When Hf7B10N2 (space group No. 187) is calculated with r2SCAN meta-GGA, the crystal density is 11.81 g/cm^3, the formation energy with respect to competing phases is 5 meV/atom, the cohesive energy (E_coh) is 7.35 eV/atom and the DOS at EF is 0.12 per eV per atom.
We ran r2SCAN+U+rVV10 on NiCrO4 (space group Cmcm) and found that its crystal density is 4.26 g/cm^3 and its formation energy with respect to competing phases is -84 meV/atom.
We ran r2SCAN meta-GGA on Ta2B2C (space group No. 166) and found that its crystal density is 13.26 g/cm^3, its formation energy with respect to competing phases is 45 meV/atom, its cohesive energy (E_coh) is 7.87 eV/atom and its DOS at EF is 0.28 per eV per atom.
When Li2CaMgAl2N4 (space group No. 4) is calculated with r2SCAN meta-GGA, the crystal density is 2.93 g/cm^3, the formation energy with respect to competing phases is 38 meV/atom and the cohesive energy (E_coh) is 4.47 eV/atom.
When MgIn4Te4 (space group R-3m) is calculated with r2SCAN+rVV10, the crystal density is 6.10 g/cm^3, the formation energy with respect to competing phases is 57 meV/atom, the cohesive energy (E_coh) is 2.96 eV/atom and the DOS at EF is 0.26 per eV per atom.
We ran r2SCAN meta-GGA on HfGe2O6 (space group C2/c) and found that its crystal density is 5.52 g/cm^3, its formation energy with respect to competing phases is 72 meV/atom and its cohesive energy (E_coh) is 5.87 eV/atom.
When Ni17CuSn4Te2Se2 (space group No. 99) is calculated with r2SCAN meta-GGA, the crystal density is 8.86 g/cm^3, the formation energy with respect to competing phases is 38 meV/atom, the cohesive energy (E_coh) is 4.21 eV/atom and the DOS at EF is 0.44 per eV per atom.
We ran r2SCAN meta-GGA on Sc2Ti6N7 (scandium titanium nitride) (space group No. 225) and found that its crystal density is 4.97 g/cm^3, its formation energy with respect to competing phases is 35 meV/atom, its cohesive energy (E_coh) is 6.55 eV/atom and its DOS at EF is 0.40 per eV per atom.